First-principles data

Formula  Symmetry  Case  Theory  Remark  Result
an isolated pair of neutral Os atoms  -  lowest electronic state found, relative to the separate atoms  scalar-relativistic r2SCAN  not checked against measurements; lacks spin-orbit coupling, which matters here  potential energy of interaction with the atoms 1.8 Å apart -1.288 eV; potential energy of interaction with the atoms 2 Å apart -3.841 eV
gas-phase dissociative ionization e⁻ + CH2SiMe3 → SiMe3⁺ + CH2 + 2 e⁻  -  parent molecule: trimethylsilylmethyl radical  ωB97M-V//ωB97X-D3(BJ)  not checked against measurements  thermodynamic energy threshold E_thr at 0 K 10.48 eV
bare Si(100), with buckled dimers (p(2×2))  -  C atom (bonded to 2 F, and to 2 Si of the surface) of intact adsorbed CF2, coverage 0.85 per nm²  HSE06 ΔSCF on r2SCAN+rVV10 geometries  not checked against measurements  ΔE_B(C 1s) relative to C bound to 2 F in CF2(g) -6.09 eV
splitting of a free Nb(SiH3)F4 molecule into neutral Nb(SiH3)F3 and F fragments  -  -  r2SCAN-D4//ωB97X-D3(BJ)  not checked against measurements  D_0 5.42 eV
distorted-rutile NbO2  I4_1/a  Br dopant on an O site (Br_O), 16f position, CN = 3 (Nb), average neighbour distance 2.04 Å  DFT-HSE06  -  nearest-neighbour Br–Nb distance, charge state +1 2.48 Å; magnitude of the Br displacement from its lattice site for defect charge +1 0.09 Å; nearest-neighbour Br–Nb distance, charge state 0 2.48 Å; magnitude of the Br displacement from its lattice site for defect charge 0 0.10 Å
bare rutile TiO2(110)  -  N atom (in C6H18HfN3; bonded to 2 C and Hf; N-C 1.45 Å, N-Hf 2.04 Å) of the adsorbed product of the step Hf(NMe2)4 → Hf(NMe2)3* + NMe2*, coverage 0.87 per nm²  r2SCAN ΔSCF on r2SCAN+rVV10 geometries  not checked against measurements; the product may have lower forms  ΔE_B(N 1s) vs. N bonded to 2 C and 1 Hf in Hf(NMe2)4(g) 0.43 eV; initial-state N 1s binding energy shift (vs. N bound to 2 C and Hf in gaseous TDMAH) 1.62 eV; screening component of ΔE_B(N 1s) vs. N bound to 2 C and Hf in TDMAH vapor -1.19 eV
sinoite (Si2N2O)  -  vacant N site (Vac_N), ground-state configuration in each charge state  DFT-HSE06  not checked against measurements  relaxation volume for q = +1, E_F at the VBM -7.9 Å^3; Ω_rel for q = +1 with E_F at the conduction-band minimum 1.4 Å^3; formation energy shift per percent of tensile biaxial (001) strain, q = +1, at E_F = E_V 107 meV/%; dE^f/dε under [100] uniaxial tension, charge state +1, E_F = E_V 41 meV/%
perovskite SrTiO3  -  (001) film at -3% biaxial strain, space group I4cm, pseudocubic axes a ≤ b, single domain at 0 K and fixed strain  DFT (LDA)  the same calculation in r2SCAN+rVV10 missed its lab check; the cell is polar, so this may be a frozen ferroelectric's response; omits the quantum motion that keeps real SrTiO3 non-polar  orientationally averaged static dielectric constant 60.9; out-of-plane static dielectric constant 47.9; ε_a(0) 67.4; ε_b(0) 67.4; static dielectric constant along c 47.9
isolated neutral Rb–Zr atom pair  -  lowest state found, E(AB) − E(A) − E(B)  scalar-relativistic LDA  not checked against measurements  potential energy of interaction with the atoms 0.3 Å apart 9274.9 eV; potential energy of interaction with the atoms 0.35 Å apart 6180.9 eV; potential energy of interaction with the atoms 0.4 Å apart 4321.0 eV; potential energy of interaction with the atoms 0.45 Å apart 3157.8 eV; potential energy of interaction with the atoms 0.5 Å apart 2274.5 eV; potential energy of interaction with the atoms 0.6 Å apart 1227.9 eV
amorphous indium gallium zinc oxide with an atomic ratio of In:Ga:Zn = 2:1:3  -  Zn atom (bonded to 4 O; 3.50 Å from the defect) (the lower in coupling of 2 such) at interstitial H (charge -1; as H on metal; nearest metals In at 1.8 Å, In at 2.5 Å, In at 2.9 Å, In at 3.2 Å and Zn at 3.3 Å)  DFT-r2SCAN  such values missed their lab check; a learned potential made the glass; usually not the lowest form at this charge; the sign means little, as η is near 1  C_Q (e²qQ/h) of ⁶⁷Zn 19.1 MHz; quadrupolar asymmetry parameter η_Q 0.96
baddeleyite-type HfO2  -  H–O complex (H_i–O_i), charge +1, at a 3-fold site of O, C1 symmetry, local vibrational mode: the 2nd highest of 4, a bend or wag of H across its bond to O  PBEsol at r2SCAN's lattice  -  harmonic vibrational frequency 892 1/cm
Ru(acac)3 adsorbed on Ru/Si-terminated CsCl-type RuSi(110)  -  acac: acetylacetonate  detailed balance with unit sticking on r2SCAN+rVV10//rev-vdW-DF2  the same calculation in rev-vdW-DF2 missed its lab check on binding energies  log10 of the desorption rate constant in s⁻¹ at 200 °C 8.4; log10 of the desorption rate constant in s⁻¹ at 300 °C 11.0; log10 of the desorption rate constant in s⁻¹ at 400 °C 12.8
wurtzite GaN (11-20) slab model (space group P63mc, 3 cation layers, no substrate)  -  zero adsorbate coverage  HSE06 on r2SCAN+rVV10 geometries  not checked against measurements; the k-mesh can miss a band edge  χ (bulk CBM, two-surface average) 3.05 eV
uncovered (0001) face of ruthenium  -  O atom (in C4CrO4; bonded to C, and to Ru of the surface; O-C 1.22 Å, O-surface Ru 2.19 Å) of reacted Cr(CO)6 (split into C4CrO4 (on Ru) and 2 × CO (on Ru)), at a coverage of 0.99/nm²  r2SCAN on r2SCAN+rVV10 geometries  other products may be lower  O Bader charge (ground state) -1.14 e; q_Bader(O) with the core hole (hole charge included) -0.75 e; gain in QTAIM electron population of the adsorbate due to the core hole (exaggerates the charge transfer) 0.87
reaction of Co(acac)2* with O* to form Co(CH3C(O)CHC(CH2)O)(acac)* and OH* on the Co(0001) surface  -  acac: acetylacetonate  optB88-vdW//rev-vdW-DF2  the same calculation in rev-vdW-DF2 missed its lab check; the barrier may be too low, as DFT didn't follow the whole path  reaction barrier referenced to the separately adsorbed reactants 0.84 eV
vacuum-separated ZrO2 (110) slab containing 6 cation planes and constructed from the tetragonal structure (space group P42/nmc)  -  indexing cell 3.6 × 3.6 × 5.2 Å, surface cell 1×2, adsorbates: none, symmetry: constrained  one-shot HSE06 on r2SCAN+rVV10 orbitals and geometries  not checked against measurements; keeps its phase only while its symmetry is held; the k-mesh can miss a band edge  χ (bulk CBM, two-surface average) 3.33 eV
clean (110) facet of W  -  reaction Mo(PhEt)2 → C16H19Mo* + H* (by C-H scission; Mo(PhEt)2 = bis(ethylbenzene)molybdenum) at a full inhibitor layer of 3-hexyne (bound by hexyne → C6H9* + ½ H2; 3.4 per nm²), less one molecule per cell,, cell footprint 1.48 nm²  r2SCAN+rVV10  not checked against measurements  activation energy from the adsorbed state 0.86 eV
SiF2I on Si-terminated h-MoSi2(10-11)  -  -  rev-vdW-DF2  -  net QTAIM charge on the adsorbate -0.38 e; work-function difference between the surface with and without the adsorbate, one adsorbate per 1.07 nm² 0.27 eV; highest harmonic vibrational frequency of the adsorbate 831 1/cm
amorphous InGaZnO4 of low density (4.75 g/cm³)  -  O atom (bonded to 1 In and 2 Ga at 1.86 to 2.16 Å), defect-free, quenched sample 2  r2SCAN with semicore states  such values missed their lab check; a learned potential made the glass  ¹⁷O quadrupolar coupling constant C_Q 5.02 MHz
non-crystalline SiO2 carrying 4.1 OH per nm² of surface  -  Al atom (in AlCl; bonded to Cl, and to 3 O of the surface) of the adsorbed product of the step O-H* + O-AlMeCl* → (O)2AlCl* + CH4 (earlier: AlMe2Cl monomer binds at O-H and loses Me as CH4), at a coverage of 0.69/nm²  r2SCAN+rVV10  one small patch, and a learned potential made the glass; the surface is metastable, as it has a lower form; the product may have lower forms  aluminum–chlorine bond length 2.11 Å; min. Al-O bond length (to surface) 1.73 Å; d_max(Al–O) to the surface 1.98 Å; z coordinate relative to the highest non-hydrogen atom of the slab without adsorbate -0.3 Å
wurtzite Al0.75Sc0.25N doped with 8.33% La on the cation sites  -  biaxially strained (+2%) (0001) film, single Al32Sc12La4N48 SQS, coherent polarization reversal through the layered hexagonal phase  HSE06 on r2SCAN+rVV10 geometries  not checked against measurements  ferroelectric switching barrier 223.8 meV per formula unit
surface reaction HCN_ads → CH_ads + N_ads on Rh(111) with 2.0 × 10¹⁴ cm⁻² of preadsorbed CN  -  1.01 nm² of surface per periodic cell  rev-vdW-DF2  this method missed its lab check on clean surfaces' barriers; any barrier to entering the layer is left out  E_a,app (from the gas-phase reactant) -0.62 eV
product-side complex on the gas-phase ligand-exchange pathway from MoF6 + AlI3 to MoF5I + AlFI2  -  multiplicity: singlet  ωB97X-D3(BJ)  -  entropy relative to the separated reactants at 298 K and 1 bar -175.2 J/(mol K); F–Al bond length (additional bond between the reactants) 1.77 Å; MBO of the extra F–Al bond between the two reactants 0.66; total Hirshfeld charge of the reactant 1 fragment -0.13 e
Si40C44H60 model of a-SiC:H at 42 at% H  -  reaction Si-C + H2 → Si-H + H-C of one molecule with one Si-C bond, at one 1.88 Å bond picked as typical, with the attacked Si bonded to 1 H and 3 C, and the leaving C to 2 H and 2 Si at angles of 108°, 111° and 112° to the bond, before the molecule comes  r2SCAN+rVV10  the glass is a bond-switching model  Bader atomic charge Q of the attacked silicon centre 2.71 e; q_Bader(leaving C) -1.44 e